When SrGa2Te4 (space group Cccm, no. 66) is calculated with G0W0@r²SCAN (with r²SCAN's spin-orbit coupling added), the calculated direct bandgap Eg,dir (G0W0 with SOC) is 1.57 eV and the calculated direct QP gap minus fundamental QP gap (G_0W_0, SOC included) is 0.34 eV.
We ran G0W0@r²SCAN (with r²SCAN's spin-orbit coupling added) on ZrNb2Cl6 (space group P-1, no. 2) and found that its calculated direct bandgap Eg,dir (G0W0 with SOC) is 1.96 eV and its calculated direct QP gap minus fundamental QP gap (G_0W_0, SOC included) is 0.07 eV.
We ran G0W0@r²SCAN (with r²SCAN's spin-orbit coupling added) on MgCdAsCl (space group I2_12_12_1, no. 24) and found that its calculated direct bandgap Eg,dir (G0W0 with SOC) is 2.52 eV and its calculated direct QP gap minus fundamental QP gap (G_0W_0, SOC included) is 0.19 eV.
When Mg4CdTe5 (space group P3m1, no. 156) is calculated with G0W0@r²SCAN (with r²SCAN's spin-orbit coupling added), the calculated direct bandgap Eg,dir (G0W0 with SOC) is 2.74 eV and the calculated direct QP gap minus fundamental QP gap (G_0W_0, SOC included) is 0.00 eV.
We ran G0W0@r²SCAN (with r²SCAN's spin-orbit coupling added) on Ba2PbTiO6 (space group Pc, no. 7) and found that its calculated direct bandgap Eg,dir (G0W0 with SOC) is 2.38 eV and its calculated direct QP gap minus fundamental QP gap (G_0W_0, SOC included) is 0.02 eV.
When Zn2InAsTe2 (space group P3m1, no. 156) is calculated with G0W0@r²SCAN (with r²SCAN's spin-orbit coupling added), the calculated direct bandgap Eg,dir (G0W0 with SOC) is 1.19 eV and the calculated direct QP gap minus fundamental QP gap (G_0W_0, SOC included) is 0.00 eV.
We ran G0W0@r²SCAN (with r²SCAN's spin-orbit coupling added) on Na8HgTe4 (space group P4/mmm, no. 123) and found that its calculated direct bandgap Eg,dir (G0W0 with SOC) is 2.09 eV and its calculated direct QP gap minus fundamental QP gap (G_0W_0, SOC included) is 0.00 eV.
We ran G0W0@r²SCAN (with r²SCAN's spin-orbit coupling added) on hafnium germanate (HfGeO4) (space group I4_1/amd, no. 141) and found that its calculated direct bandgap Eg,dir (G0W0 with SOC) is 6.89 eV and its calculated direct QP gap minus fundamental QP gap (G_0W_0, SOC included) is 0.00 eV.
We ran G0W0@r²SCAN (with r²SCAN's spin-orbit coupling added) on SrPbCdF6 (space group P-3m1, no. 164) and found that its calculated direct bandgap Eg,dir (G0W0 with SOC) is 6.98 eV and its calculated direct QP gap minus fundamental QP gap (G_0W_0, SOC included) is 1.10 eV.
When GaAl2Sb3 (space group Cc, no. 9) is calculated with G0W0@r²SCAN (with r²SCAN's spin-orbit coupling added), the calculated direct bandgap Eg,dir (G0W0 with SOC) is 1.56 eV and the calculated direct QP gap minus fundamental QP gap (G_0W_0, SOC included) is 0.00 eV.
We ran G0W0@r²SCAN (with r²SCAN's spin-orbit coupling added) on BiAsO3 (space group P21/m) and found that its calculated direct bandgap Eg,dir (G0W0 with SOC) is 3.34 eV and its calculated direct QP gap minus fundamental QP gap (G_0W_0, SOC included) is 0.13 eV.
When Ta3Ni5Sb5 (space group C2, no. 5) is calculated with G0W0@r²SCAN (with r²SCAN's spin-orbit coupling added), the calculated direct bandgap Eg,dir (G0W0 with SOC) is 0.85 eV and the calculated direct QP gap minus fundamental QP gap (G_0W_0, SOC included) is 0.12 eV.
We ran G0W0@r²SCAN (with r²SCAN's spin-orbit coupling added) on Mg4Te3Se (space group I-42m, no. 121) and found that its calculated direct bandgap Eg,dir (G0W0 with SOC) is 3.79 eV and its calculated direct QP gap minus fundamental QP gap (G_0W_0, SOC included) is 0.00 eV.
When CdZn3In2Al2As4S4 (space group P1, no. 1) is calculated with G0W0@r²SCAN (with r²SCAN's spin-orbit coupling added), the calculated direct bandgap Eg,dir (G0W0 with SOC) is 2.31 eV and the calculated direct QP gap minus fundamental QP gap (G_0W_0, SOC included) is 0.00 eV.
When HgBeTe2 (space group Pna2_1, no. 33) is calculated with G0W0@r²SCAN (with r²SCAN's spin-orbit coupling added), the calculated direct bandgap Eg,dir (G0W0 with SOC) is 1.87 eV and the calculated direct QP gap minus fundamental QP gap (G_0W_0, SOC included) is 0.00 eV.
We ran G0W0@r²SCAN (with r²SCAN's spin-orbit coupling added) on lithium hexafluoroniobate (LiNbF6) (space group R-3, no. 148) and found that its calculated direct bandgap Eg,dir (G0W0 with SOC) is 9.75 eV and its calculated direct QP gap minus fundamental QP gap (G_0W_0, SOC included) is 0.00 eV.
We ran G0W0@r²SCAN (with r²SCAN's spin-orbit coupling added) on CsMgBi (space group P6_3/mmc, no. 194) and found that its calculated direct bandgap Eg,dir (G0W0 with SOC) is 0.48 eV and its calculated direct QP gap minus fundamental QP gap (G_0W_0, SOC included) is 0.00 eV.
We ran G0W0@r²SCAN (with r²SCAN's spin-orbit coupling added) on AuScO2 (space group R-3m, no. 166) and found that its calculated direct bandgap Eg,dir (G0W0 with SOC) is 3.19 eV and its calculated direct QP gap minus fundamental QP gap (G_0W_0, SOC included) is 0.00 eV.
When (C16H17ONSe)(C16H17O2N) (space group P1, no. 1) is calculated with G0W0@r²SCAN (with r²SCAN's spin-orbit coupling added), the calculated direct bandgap Eg,dir (G0W0 with SOC) is 4.74 eV and the calculated direct QP gap minus fundamental QP gap (G_0W_0, SOC included) is 0.01 eV.
We ran G0W0@r²SCAN (with r²SCAN's spin-orbit coupling added) on B4 magnesium selenide and found that its calculated direct bandgap Eg,dir (G0W0 with SOC) is 4.48 eV and its calculated direct QP gap minus fundamental QP gap (G_0W_0, SOC included) is 0.00 eV.
When Ca3HgZn2Al10Te20 (space group P1, no. 1) is calculated with G0W0@r²SCAN (with r²SCAN's spin-orbit coupling added), the calculated direct bandgap Eg,dir (G0W0 with SOC) is 2.72 eV and the calculated direct QP gap minus fundamental QP gap (G_0W_0, SOC included) is 0.14 eV.
We ran G0W0@r²SCAN (with r²SCAN's spin-orbit coupling added) on Al2WN4 (space group R-3) and found that its calculated direct bandgap Eg,dir (G0W0 with SOC) is 4.39 eV and its calculated direct QP gap minus fundamental QP gap (G_0W_0, SOC included) is 0.08 eV.
We ran G0W0@r²SCAN (with r²SCAN's spin-orbit coupling added) on thallium molybdate (Tl2MoO4) (space group C2, no. 5) and found that its calculated direct bandgap Eg,dir (G0W0 with SOC) is 4.78 eV and its calculated direct QP gap minus fundamental QP gap (G_0W_0, SOC included) is 0.19 eV.
We ran G0W0@r²SCAN (with r²SCAN's spin-orbit coupling added) on CdZn2BeTe4 (space group I-42m, no. 121) and found that its calculated direct bandgap Eg,dir (G0W0 with SOC) is 2.56 eV and its calculated direct QP gap minus fundamental QP gap (G_0W_0, SOC included) is 0.00 eV.
We ran G0W0@r²SCAN (with r²SCAN's spin-orbit coupling added) on Ga4As2O9 (space group Pbam, no. 55) and found that its calculated direct bandgap Eg,dir (G0W0 with SOC) is 5.88 eV and its calculated direct QP gap minus fundamental QP gap (G_0W_0, SOC included) is 0.02 eV.
When Ca3HfZrO7 (space group P2_1, no. 4) is calculated with G0W0@r²SCAN (with r²SCAN's spin-orbit coupling added), the calculated direct bandgap Eg,dir (G0W0 with SOC) is 6.73 eV and the calculated direct QP gap minus fundamental QP gap (G_0W_0, SOC included) is 0.08 eV.
We ran G0W0@r²SCAN (with r²SCAN's spin-orbit coupling added) on GeAs2O7 (space group Pnn2) and found that its calculated direct bandgap Eg,dir (G0W0 with SOC) is 5.84 eV and its calculated direct QP gap minus fundamental QP gap (G_0W_0, SOC included) is 0.07 eV.
We ran G0W0@r²SCAN (with r²SCAN's spin-orbit coupling added) on CsLiO (space group P2_1/c, no. 14) and found that its calculated direct bandgap Eg,dir (G0W0 with SOC) is 4.53 eV and its calculated direct QP gap minus fundamental QP gap (G_0W_0, SOC included) is 0.00 eV.
We ran G0W0@r²SCAN (with r²SCAN's spin-orbit coupling added) on Ca3GeSe3S (space group R3m, no. 160) and found that its calculated direct bandgap Eg,dir (G0W0 with SOC) is 1.69 eV and its calculated direct QP gap minus fundamental QP gap (G_0W_0, SOC included) is 0.00 eV.
We ran G0W0@r²SCAN on Mg3Al14O24 (space group Cm, no. 8) and found that its calculated direct bandgap Eg,dir (G0W0 with SOC) is 8.15 eV and its calculated direct QP gap minus fundamental QP gap (G_0W_0, SOC included) is 0.15 eV.
We ran G0W0@r²SCAN (with r²SCAN's spin-orbit coupling added) on BiSc(BO3)2 (space group R-3) and found that its calculated direct bandgap Eg,dir (G0W0 with SOC) is 5.51 eV and its calculated direct QP gap minus fundamental QP gap (G_0W_0, SOC included) is 0.27 eV.
We ran G0W0@r²SCAN (with r²SCAN's spin-orbit coupling added) on Y3O3(OH)Se (space group R-3m) and found that its calculated direct bandgap Eg,dir (G0W0 with SOC) is 3.79 eV and its calculated direct QP gap minus fundamental QP gap (G_0W_0, SOC included) is 0.00 eV.